| crystal | space group | theory | computed band gap [eV] |
|---|---|---|---|
| Zn2Sc2S5 | C2/c | r2SCAN+rVV10 | 2.03 |